Computed values

[ωB97M-V//ωB97X-D3(BJ)] gaseous WCl3(NH2)⁻, anion of: amidotrichlorotungsten: ground-state multiplicity = 4
[ωB97M-V//ωB97X-D3(BJ)] gaseous OsCl, name: osmium monochloride: ground-state multiplicity = 4
[ωB97M-V//PBE0-D3(BJ)] gaseous TeH (remark: spin-orbit coupling is treated only roughly): spin multiplicity of the ground state = 2
[ωB97M-V//ωB97X-D3(BJ)] gaseous RuCpEt, name: (cyclopentadienyl)(ethyl)ruthenium: ground-state multiplicity = 1
[ωB97M-V//ωB97X-D3(BJ)] gaseous HfCp2, name: bis(cyclopentadienyl)hafnium (remark: a ground state's spin is unsure): ground-state multiplicity = 3
[ωB97M-V//ωB97X-D3(BJ)] gaseous Ru(acac)2(CO)⁺, cation of: bis(acetylacetonato)(carbonyl)ruthenium: ground-state multiplicity = 2
[ωB97M-V//ωB97X-D3(BJ)] gaseous AsClBr⁻, anion of: bromochloroarsenic (remark: a ground state's spin is unsure): ground-state multiplicity = 1
[ωB97M-V//ωB97X-D3(BJ)] gaseous Rh(O)H⁻, anion of: hydridooxorhodium (remark: a ground state's spin is unsure): ground-state multiplicity = 2